Computed values

Compound; Case; Method; Remark; Result
amorphous InGaZnO4 (cooled at 3 K/ps); "In atom (bonded to 6 O; 3.57 Å from the defect) at an O vacancy (charge 0; the missing O was bonded to 2 In and 1 Ga; nearest metals Ga at 1.6 Å, In at 1.8 Å, In at 2.4 Å, Ga at 3.3 Å and Zn at 3.4 Å)"; LAK on r2SCAN geometries; "such values missed their lab check, which had only other elements; a learned potential made the glass"; C_Q(¹¹⁵In) 196 MHz
reaction Al(N(CH3)2)2(CH3O)* → Al(N(CH3)2)(CH3O)* + N(CH3)2* on Al-terminated Al3Ta(110); -; harmonic transition-state theory on RPBE//rev-vdW-DF2; -; "lg(k_fwd/s⁻¹) at 200 °C 6.1; lg(k_fwd/s⁻¹) at 300 °C 7.5; lg(k_fwd/s⁻¹) at 400 °C 8.6; log10 of the site-normalized backward rate constant in s⁻¹ at unit coverages, 300 °C 8.4; log10 γ at 300 °C, γ = reaction probability per gas-surface collision -0.1"